{"compound": "BaAu2AlSn", "space_group": "P4/nmm", "system": "neutral tin-on-gold antisite (Sn_Au) (4-fold site), 30-atom supercell, elemental reference states", "method": "vdW-DF2", "remark": "doubtful: it includes the strain energy of another functional's geometry", "energy of formation [eV]": 1.42}
{"compound": "Y8CTe4Se3", "space_group": "R-3m", "system": "neutral Y vacancy (13-fold site), 32-atom cell, from the pure elements", "method": "r²SCAN+SOC", "remark": "doubtful: it includes the strain energy of another functional's geometry", "energy of formation [eV]": 1.67}
{"compound": "CuAl2O4", "space_group": "Fd-3m", "system": "neutral Cu-on-Al antisite, 28-atom cell, from the pure elements", "method": "r2SCAN", "energy of formation [eV]": 6.54}
{"compound": "In3As2Sb", "space_group": "P6_3mc", "system": "neutral arsenic-on-antimony antisite (As_Sb), 36-atom supercell, elemental reference states", "method": "vdW-DF-cx", "remark": "doubtful: it includes the strain energy of another functional's geometry", "energy of formation [eV]": -0.37}
{"compound": "Zr5C4N", "space_group": "Immm", "system": "neutral vacancy on the carbon sublattice (V_C) (site 2 of 2), 30-atom supercell, elemental reference states", "method": "optB86b-vdW", "remark": "doubtful: it includes the strain energy of another functional's geometry", "energy of formation [eV]": 1.45}
{"compound": "AuCu4Sn", "space_group": "F-43m", "system": "neutral vacancy on the tin sublattice (V_Sn), 24-atom supercell, elemental reference states", "method": "PET-OMat-S (machine-learned potential)", "energy of formation [eV]": 1.46}
{"compound": "Hf4ZnInN2", "space_group": "P-6m2", "system": "neutral indium-on-zinc antisite (In_Zn), 32-atom supercell, elemental reference states", "method": "r2SCAN", "energy of formation [eV]": -0.28}
{"compound": "Cd2SnBr6", "space_group": "C2/m", "system": "neutral Sn vacancy, 36-atom cell, from the pure elements", "method": "r²SCAN+D3(BJ)", "energy of formation [eV]": 1.69}
{"compound": "RuRhPtAl3", "space_group": "Amm2", "system": "neutral Rh-on-Pt antisite, 24-atom cell, from the pure elements", "method": "PET-MAD-S 1.6 (machine-learned potential)", "energy of formation [eV]": -0.05}
{"compound": "Hf2InN", "space_group": "R3m", "system": "neutral vacancy on the hafnium sublattice (V_Hf) (site 2 of 2), 28-atom supercell, elemental reference states", "method": "PET-OMat-S (machine-learned potential)", "energy of formation [eV]": 2.47}
{"compound": "Sr6Sn2O", "space_group": "P21/c", "system": "neutral Sr-on-Sn antisite, 36-atom cell, from the pure elements", "method": "r2SCAN", "remark": "doubtful", "energy of formation [eV]": 4.42}
{"compound": "CaIrNi", "space_group": "C2/m", "system": "neutral iridium-on-nickel antisite (Ir_Ni), 36-atom supercell, elemental reference states", "method": "PET-OMat-S (machine-learned potential)", "energy of formation [eV]": -0.28}
{"compound": "CuMn2Ge2", "space_group": "Pmma", "system": "neutral Cu interstitial, 30-atom cell, from the pure elements", "method": "r2SCAN", "energy of formation [eV]": 0.18}
{"compound": "Ga6AlSb7", "space_group": "R3", "system": "neutral Al-on-Ga antisite (site 2 of 2), 28-atom cell, from the pure elements", "method": "PET-OMat-S (machine-learned potential)", "energy of formation [eV]": 0.00}
{"compound": "Ta2VRu5", "space_group": "Pbam", "system": "neutral Ta-on-V antisite, 32-atom cell, from the pure elements", "method": "SCAN", "remark": "doubtful: it includes the strain energy of another functional's geometry", "energy of formation [eV]": -0.13}
{"compound": "In6P2As3Sb", "space_group": "Pmm2", "system": "neutral vacancy on the indium sublattice (V_In) (site 4 of 4), 24-atom supercell, elemental reference states", "method": "LDA", "remark": "doubtful", "energy of formation [eV]": 2.49}
{"compound": "Na2NiVF7", "space_group": "Imma", "system": "neutral V vacancy, 44-atom cell, from the pure elements", "method": "r2SCAN", "remark": "not the ground state; doubtful: two programs disagree under PBEsol", "energy of formation [eV]": 8.96}
{"compound": "HgZn2S2Te", "space_group": "P3m1", "system": "neutral sulfur-on-mercury antisite (S_Hg), 24-atom supercell, elemental reference states", "method": "r2SCAN", "energy of formation [eV]": 2.34}
{"compound": "Ga7As3Sb4", "space_group": "Cm", "system": "neutral vacancy on the arsenic sublattice (V_As) (site 2 of 3), 42-atom supercell, elemental reference states", "method": "r2SCAN", "remark": "doubtful: a label or description may not fit the structure that was computed", "energy of formation [eV]": 2.98}
{"compound": "CsRbAuP", "space_group": "Ama2", "system": "neutral interstitial cesium (Cs_i), 32-atom supercell, elemental reference states", "method": "PBEsol+D3(BJ)", "remark": "doubtful: it includes the strain energy of another functional's geometry", "energy of formation [eV]": 1.00}
{"compound": "BaAu3Si", "space_group": "C2/m", "system": "neutral vacancy on the gold sublattice (V_Au) (8-fold site), 30-atom supercell, elemental reference states", "method": "PBEsol", "energy of formation [eV]": 0.60}
{"compound": "RuCo3CuAl3", "space_group": "P4mm", "system": "neutral ruthenium-on-aluminum antisite (Ru_Al) (next to 8 Al, 4 Co, 1 Cu and 1 Ru), 32-atom supercell, elemental reference states", "method": "MACE-MPA-0 (machine-learned potential)", "energy of formation [eV]": 0.68}
{"compound": "TiSn3S6Se2", "space_group": "C2", "system": "neutral sulfur-on-tin antisite (S_Sn) (next to 4 S and 2 Se), 24-atom supercell, elemental reference states", "method": "PBEsol", "energy of formation [eV]": 2.01}
{"compound": "VFeSb", "space_group": "P63/mmc", "system": "neutral Sb vacancy, 36-atom cell, from the pure elements", "method": "r2SCAN", "remark": "doubtful", "energy of formation [eV]": -4.77}